| formula | system | method | remark | result |
|---|---|---|---|---|
| amorphous oxide with a metal composition of In:Ga:Zn = 10:1:1 | O atom (neighbours Ga at 1.93 Å (which has 5 O), In at 2.16 Å (4 O), In at 2.17 Å (3 O), In at 2.36 Å (6 O); 2.34 Å from the defect) at an O vacancy holding one H (charge -1; as H on metal; the missing O was bonded to 3 In; nearest metals In at 2.1 Å, In at 2.2 Å, In at 2.3 Å, In at 2.6 Å and In at 3.6 Å) | r2SCAN meta-GGA | not checked against measurements; a learned potential made the glass; it may ionize in a larger cell; metals trap two of the electrons, and in HSE06 such forms are almost never as stable as charge +1; without the cell's charged background, about 0.2 eV higher per unit of positive charge; with the core hole its sign may differ | initial-state ΔBE(O 1s) vs. the O mean in the defect-free film 0.49 eV; initial-state ΔBE(O 1s) vs. the same atom without the defect 0.65 eV |
| a-In-Zn-O (cation ratio In:Zn = 2:1) | O atom (bonded to 3 In and 1 Zn at 2.08 to 2.25 Å), quenched, defect-free, sample ID 2 | HSE06 on r²SCAN geometries | such values missed their lab check; a learned potential made the glass | NQCC C_Q for ¹⁷O -2.32 MHz |
| decomposition of surface-bound CH2CNHC to surface-bound CH2CNC and hydrogen adatom on Ru(0001) | - | r²SCAN+rVV10//rev-vdW-DF2 | not checked against measurements | surface reaction energy ΔE, each adsorbate in its own cell 0.01 eV |
| amorphous InGaZnO4 of low density (5.24 g/cm³) | O atom (bonded to 3 In; 3.37 Å from the defect) at interstitial H (charge -1; as a hydroxyl; nearest metals In at 2.5 Å, In at 2.7 Å, Zn at 2.8 Å, In at 2.8 Å and In at 3.1 Å) | HSE06 on r²SCAN geometries | such values missed their lab check; a learned potential made the glass; metals trap two of the electrons, and in HSE06 such forms are almost never as stable as charge +1; includes a lasting rearrangement of the glass | NQCC C_Q for ¹⁷O 4.91 MHz |
| Al(C2H5)Cl(a) → Al(C2H5)(a) + Cl(a) on the Al-terminated (100) face of RuAl | - | rev-vdW-DF2 | this method puts whole depositions too far uphill | surface reaction energy ΔE, each adsorbate in its own cell 0.41 eV |
| a-SiO2 (4.1 OH/nm²) | tricarbonyl(1,3-cyclohexadiene)ruthenium adsorbed on a full inhibitor layer of trimethoxy(propyl)silane (bound by Si(nPr)(OMe)3 + H* → SiC5H13O2* + CH4O; 2.8 per nm²), 1.45 nm² surface unit cell | transition-state theory on optB88-vdW//r²SCAN+rVV10 | not checked against measurements; one patch of a glass that a learned potential made; the slab has a lower form; with estimated vibrations | log10 k_des (k_des in s⁻¹) for desorption of the intact molecule at 150 °C 10.1; log10 k_des (k_des in s⁻¹) for desorption of the intact molecule at 250 °C 11.6; log10 k_des (k_des in s⁻¹) for desorption of the intact molecule at 350 °C 12.7 |
| NMe3 adsorbed on bare Cu2O(111) | coverage 0.81 × 10¹⁴ cm⁻², molecular state | r²SCAN+rVV10 | - | distortion energy of the surface on adsorption 0.56 eV; adsorbate distortion energy 0.07 eV; ΔE_int of the deformed adsorbate and slab -2.49 eV; non-local van der Waals contribution to the adsorption energy -0.38 eV |
| formation of H2O and B(OH)2(OOH) from B(OH)3 and H2O2 in aqueous solution | 1 M undissociated species in pure water, implicit solvent only | ωB97M-V/SMD//B3LYP-D4 | checked against only a few measurements | reaction Gibbs energy Δ_rG at 25 °C 16.8 kJ mol⁻¹; change in electronic energy on reaction 6.7 kJ mol⁻¹ |
| silicon | C-Zn pair (C(Si)–Zn(Si)), charge -1, Cs but nearly C3v symmetry, local vibrational mode: the 2nd highest of 3 | HSE06 at r²SCAN's lattice | - | harmonic mode frequency ω (64-site supercell, Brillouin zone sampled at one point) 672 cm^-1 |
| the aqueous cleavage of the Si-P bond of SiH2(OH)-PH2 (a cluster model of phosphorus-doped silicon) by water | 3 further explicit waters, in pure water, associative path | ωB97M-V/SMD//B3LYP-D4 | this method missed its lab check | ΔG of the reactant complex vs. separated reactants (25 °C) 18.7 kJ mol⁻¹; Gibbs free energy of the first transition state (Si-O bond formation and 3 H transfers) relative to the separated reactants at 25 °C 94.2 kJ mol⁻¹; Gibbs energy of the addition intermediate at 25 °C measured from the isolated reactants 78.0 kJ mol⁻¹; G_rel of the second TS (Si–P bond rupture with 3 H transfers, 25 °C, isolated reactants = 0) 99.1 kJ mol⁻¹; G_rel of the product complex (25 °C, reference: infinitely separated reactants) -64.4 kJ mol⁻¹ |
| gaseous ZrS | name: zirconium monosulfide | CCSD(T)//ωB97X-D3(BJ) | not checked against measurements | VDE (anion) 1.62 eV |
| intermediate minimum on the reaction profile for In–O scission by HF2⁻ in the water-solvated In2O3 model cluster In(OH)F(H2O)-OIn(OH)2(H2O) | 3 further explicit waters, etchant at 1 mol/L, a path on which the metal first binds the new group; at this point: with the bond whole and a new group other than water on the metal | ωB97M-V/SMD//B3LYP-D4 | - | In–O(leaving group) Wiberg bond index 0.34; IAO partial charge of the central In 1.59 e; leaving-oxygen IAO charge -0.91 e |
| O-vacancy defect near the interface of an amorphous Al2O3 film on amorphous InGaZn4O7 | layer: amorphous InGaZn4O7, distance from interface 1: 5.0 Å, bonded atoms: 1 Ga + 3 Zn | r2SCAN meta-GGA | one site in one model; the glass itself may hold the carrier; includes a wider rearrangement of the stack; a lower structure may be missing; the same calculation in HSE06 missed its lab check | ε(+2/0) − E_VBM, a-InGaZn4O7 0.89 eV |
| an O vacancy with added S near the interface of amorphous Al2O3 on amorphous InGa3Zn2O8 | 0.3 Å into the amorphous InGa3Zn2O8 from interface 1 | HISS | one site in one model; includes a wider rearrangement of the stack; a lower structure may be missing; an unsure charge correction; not checked against measurements | passivation reaction energy (negative if exothermic) exchanging atoms with orthorhombic S8 (Fermi level at mid-gap of amorphous InGa3Zn2O8) 0.00 eV; reaction energy of defect + H2S → passivated defect + H2 (negative if exothermic), Fermi level at mid-gap of amorphous InGa3Zn2O8 0.50 eV |
| adsorbate-free Ir(111) | C atom (bonded to H, O and 2 C) of intact adsorbed AlMe2(OiPr), surface coverage 0.98 nm⁻² | PBEsol ΔSCF on r²SCAN+rVV10 geometries | its lab check passed, but had no case like this; partly dissociated, with a bond stretched by over 18% | C 1s XPS peak position on a Fermi-referenced binding-energy scale calibrated with one measured line 285.64 eV |
| CH2F2 on the bare CoSi2(111) surface, terminated by a complete Si-Co-Si trilayer | coverage 0.91 × 10¹⁴ cm⁻², molecular state | r²SCAN+rVV10 | - | total Bader charge summed over the adsorbate atoms, net of nuclear charge -0.04 e; change in work function on adsorption (ΔΦ) -0.29 eV |
| aqueous reaction Hf(OH)3-OSi(OH)3 + H3PO4 (Hf–O cleavage, Hf silicate cluster model) | 1 M etchant, 3 more waters treated explicitly, bond from the metal to the incoming group forms first | LC-ωPBE-D3(BJ)/SMD//B3LYP-D4 | this method missed its lab check; in ωB97M-V/SMD it lies below a neighboring minimum, so is no barrier from that side; includes the metal's uptake of water; the metal may hold too few waters; forms with a further bridge, which can be much lower, were left out | Gibbs energy ΔG of transition state 2 (transfer of hydrogen) relative to the infinitely separated reactants at 25 °C -69.1 kJ mol⁻¹ |
| Li interstitial in a-Si4O5N2 | +1 charge state, average over supercells | r²SCAN+rVV10 on r²SCAN geometries | not checked against measurements; a learned potential made the glass | barrier to diffuse 10 Å from its lowest-energy site 0.70 eV |
| Pd at the bcc Mo Σ3(110) twist grain boundary | 1 solute atom per 0.84 nm² | r2SCAN meta-GGA | only its sign was checked against measurements | Rice-Wang embrittlement energy per solute atom, signed negative for embrittlers and positive for cohesion enhancers, solute at its lowest-energy site on either fracture surface -0.86 eV; ΔW_sep (solute at its lowest-energy fracture-surface site) -0.16 J/m2 |
| H-terminated 4H-SiC(11-20) | neutral Sn atom on Si's site, 1.07 nm² surface cell | HSE06-D3(BJ)//r²SCAN+rVV10 | its k-points omit Γ, so the gap may be too wide | calculated gap of the thin slab with its surface states (with Sn in the top atomic layer) 4.12 eV; highest occupied level of the slab (with Sn in the top atomic layer, relative to vacuum) -5.74 eV; lowest unoccupied level of the slab (with Sn in the top atomic layer, relative to vacuum) -1.62 eV; calculated gap of the thin slab with its surface states (with Sn in the second atomic layer) 4.12 eV; highest occupied level of the slab (with Sn in the second atomic layer, relative to vacuum) -5.78 eV; lowest unoccupied level of the slab (with Sn in the second atomic layer, relative to vacuum) -1.66 eV |
| amorphous oxide with a metal composition of In:Ga:Zn = 2:3:1 | In atom (neighbours O at 2.10, 2.15, 2.18, 2.18, 2.25 and 2.39 Å; nearest metal Ga at 3.07 Å; 4.1 Å from the defect) at an O vacancy holding one H (charge 0; as H on metal; the missing O was bonded to 1 In and 2 Ga; nearest metals In at 2.0 Å, Zn at 2.2 Å, In at 3.1 Å, Ga at 3.2 Å and Ga at 3.2 Å) | LAK on r²SCAN geometries | a learned potential made the glass; this form is never the stable one in HSE06 | s-like net spin within the atom's PAW radius 0.008 electrons; p-projected spin density integrated over the atomic PAW sphere 0.004 electrons; spin-up minus spin-down d occupation in the atom's PAW sphere 0.001 electrons |
| Ca/Ti co-doped zinc-blende GaN (4.17% Ca and 4.17% Ti, as fractions of cation sites) | cell and ions relaxed to zero stress, single Ga44Ca2Ti2N48 SQS cell | r²SCAN+rVV10 | the same calculation in HSE06 missed its lab check | calculated E_gap (counting any defect levels) 1.8 eV |
| an adlayer of atomic H on Rh(111) | 1.01 nm² cell | RPBE//rev-vdW-DF2 | - | ΔE_f per adsorbate at 13.9 nm^-2 vs. H2(g), mean -0.34 eV; ΔE_f per adsorbate at 15.9 nm^-2 vs. H2(g), mean -0.34 eV; ΔE_f per adsorbate at 19.9 nm^-2 vs. H2(g), mean -0.21 eV; ΔE_f per adsorbate at 23.8 nm^-2 vs. H2(g), mean -0.13 eV |
| *SiHCl2 → *SiCl2 + *H on the Ni/Si-terminated NiSi(111) facet | - | r²SCAN+rVV10//rev-vdW-DF2 | not checked against measurements | surface reaction energy ΔE, each adsorbate in its own cell -0.65 eV |